First-principles data

ZnTi2N (P63/mmc), +2.4% strain along the [1-100] axis, no transverse cell relaxation | LDA | density of states within about 0.2 eV of the Fermi level: 0.540 states/eV per atom
ScZrTi2As2 (I4mm) | WC | density of states within about 0.2 eV of the Fermi level: 0.762 states/eV per atom
Al4Ir5Ge (P4/mmm), -1% strain applied along the [110] axis | HSE06 | density of states within about 0.2 eV of the Fermi level: 0.184 states/eV per atom | uniaxial stress, positive in tension: -3.067 GPa
ScGe2SbSe5 (P3m1) | r2SCAN+rVV10 | density of states within about 0.2 eV of the Fermi level: 0.163 states/eV per atom
LaIrGe3 (I4mm) | HSE06 | density of states within about 0.2 eV of the Fermi level: 0.234 states/eV per atom
Rh2BaO6 (P-31m), lattice parameters set to CaRh2O6 values | HSE06 | density of states within about 0.2 eV of the Fermi level: 0.132 states/eV per atom
CV2 (P-3m1), +2.4% strain applied along the [11-20] axis | PBEsol (remark: doubtful: the cells may differ in a second way, such as a distortion that only some of them made, so their differences needn't come from the stated change) | density of states within about 0.2 eV of the Fermi level: 0.512 states/eV per atom | mean Fermi velocity: 3.485 10⁵ m/s | uniaxial stress, positive in tension: 3.100 GPa
NiAs-type ScTe | WC | density of states within about 0.2 eV of the Fermi level: 0.856 states/eV per atom
tetrataenite (FeNi), -3% strain applied along the [100] axis | optPBE-vdW | density of states within about 0.2 eV of the Fermi level: 0.658 states/eV per atom | mean Fermi velocity: 4.390 10⁵ m/s | spin polarisation near the Fermi level: -36.48 % | largest spin moment on one atom: 2.575 μB | uniaxial stress, positive in tension: -9.105 GPa; vs measured: unstrained Fe0.5Ni0.5 (alloy, Fm-3m): ordered moment = 2.54 μB (single crystal, for Fe, 300 K, disordered, neutron scattering)
InY2Mg (Fm-3m), lattice parameters set to MgSc2In values | HSE06 | density of states within about 0.2 eV of the Fermi level: 0.418 states/eV per atom | mean Fermi velocity: 4.124 10⁵ m/s
ZnAuNd2Si2 (P-6m2), P = 2 GPa | WC | density of states within about 0.2 eV of the Fermi level: 1.561 states/eV per atom | spin polarisation near the Fermi level: 86.50 % | largest spin moment on one atom: 3.598 μB
BaCuInSi2 (I-4m2) | vdW-DF3-opt1 | density of states within about 0.2 eV of the Fermi level: 0.200 states/eV per atom
BiMgAu (R-3m) | r2SCAN | density of states within about 0.2 eV of the Fermi level: 0.429 states/eV per atom | shear modulus (Hill average): 14.62 GPa | Young's modulus (Hill average): 40.67 GPa | Poisson's ratio (Hill average): 0.391 | longitudinal speed of sound in a polycrystal: 2.928 km/s | transverse speed of sound in a polycrystal: 1.240 km/s
AlIn4PSb4 (R3m) | r2SCAN | density of states within about 0.2 eV of the Fermi level: 0.030 states/eV per atom
TaPd2 (Cmcm), +0.8% biaxial strain in the (001) plane | WC | density of states within about 0.2 eV of the Fermi level: 0.671 states/eV per atom
La2Au3Sb (Pmm2) | vdW-DF-C09 | density of states within about 0.2 eV of the Fermi level: 0.515 states/eV per atom
InPtRhTi (I-4m2), lattice parameters set to ScRhPtIn values | vdW-DF3-opt2 | density of states within about 0.2 eV of the Fermi level: 0.908 states/eV per atom | mean Fermi velocity: 1.887 10⁵ m/s
WTaGeSi3 (P4mm), -1.6% biaxial strain parallel to (100) | AM05 | density of states within about 0.2 eV of the Fermi level: 0.233 states/eV per atom
AlGa2Ni3 (P-3m1) | LDA | density of states within about 0.2 eV of the Fermi level: 0.412 states/eV per atom
CuAuSr2 (Fm-3m) | PBEsol | density of states within about 0.2 eV of the Fermi level: 0.736 states/eV per atom | mean Fermi velocity: 5.773 10⁵ m/s | shear modulus (Hill average): 19.50 GPa | Young's modulus (Hill average): 50.25 GPa | elastic constant C11: 63.56 GPa | elastic constant C12: 27.65 GPa
Y2Pt3AuAl2 (P3m1), on the lattice of Y2Pt3NiAl2 | PBEsol | density of states within about 0.2 eV of the Fermi level: 0.512 states/eV per atom
NiIr2Ta (P4/mmm) | r2SCAN | density of states within about 0.2 eV of the Fermi level: 0.768 states/eV per atom | mean Fermi velocity: 2.971 10⁵ m/s
PdPtTi2 (Cmmm) | HSE06 | density of states within about 0.2 eV of the Fermi level: 0.846 states/eV per atom | mean Fermi velocity: 4.410 10⁵ m/s
Er2SbSe (R-3m) | mBEEF | density of states within about 0.2 eV of the Fermi level: 2.553 states/eV per atom | mean Fermi velocity: 0.332 10⁵ m/s | spin polarisation near the Fermi level: -98.60 % | largest spin moment on one atom: 2.326 μB
Mo3Ta5 (P4/mmm) | HSE06 | density of states within about 0.2 eV of the Fermi level: 0.842 states/eV per atom
Pb3Ge2Si (P3m1) | r2SCAN | density of states within about 0.2 eV of the Fermi level: 0.112 states/eV per atom
Sn2Ge4SiC (Fmm2) | PBEsol | density of states within about 0.2 eV of the Fermi level: 0.051 states/eV per atom
Ga2Au2ScCa (P-3m1) | LDA | density of states within about 0.2 eV of the Fermi level: 0.395 states/eV per atom
InAu (Pnma) | LDA | density of states within about 0.2 eV of the Fermi level: 0.300 states/eV per atom
GaSc3 (Pm-3m) | TPSS | density of states within about 0.2 eV of the Fermi level: 1.603 states/eV per atom | mean Fermi velocity: 1.932 10⁵ m/s
HfNb (Fd-3m) | MS0 | density of states within about 0.2 eV of the Fermi level: 1.549 states/eV per atom | mean Fermi velocity: 4.457 10⁵ m/s
Al3RuTi2 (P3m1) | AM05 | density of states within about 0.2 eV of the Fermi level: 0.954 states/eV per atom